Calculated properties

Within BLYP, rhombohedral CuAlHfTiO6 (R3) is found to have a mixing enthalpy with respect to R3 CuAlTi2O6 and R3 CuAlHf2O6 of 12.31 meV per atom.